Simulation summary

r2SCAN+rVV10 gives the reaction SbH3(g) → SbH2* + H* (dissociative adsorption) at neighbouring atoms of two dimers in one row (bare Ge and bare Ge) on clean Ge(001)-(2×1) (2.56 nm² cell) a length of the new Sb-Ge bond in the product of 2.65 Å and a length of the new H-Ge bond in the product of 1.54 Å.